First-principles data

According to DFT-r2SCAN, monoclinic Cu$_{2}$GeS$_{3}$ (strained +2.25% in shear between [001] and [010]) has a strain energy E$_{s}$ of 1.138 meV per atom and a shearing stress of 0.885 GPa.
At the rVV10 level, TiSnPt$_{3}$Se$_{10}$ (space group P3m1) shows an enthalpy of formation of -0.5 eV atom⁻¹.